melt-quenched amorphous InGaZnO<sub>4</sub> (quench rate 3 K/ps), Ga atom (neighbours O at 1.81, 1.82, 1.88 and 1.92 Å; nearest metal Zn at 3.05 Å; 2.86 Å from the defect) at interstitial H (charge +1; as a hydroxyl; nearest metals Zn at 2.5 Å, In at 2.6 Å, Ga at 2.9 Å, Zn at 2.9 Å and Zn at 3.1 Å)
functional: LAK on r2SCAN geometries
remark: such values missed their lab check; a learned potential made the glass; includes a lasting rearrangement of the glass; the sign means little, as η is near 1
C_Q (e²qQ/h) of ⁷¹Ga: 10.7 MHz
asymmetry η<sub>Q</sub> of the quadrupole coupling tensor: 0.91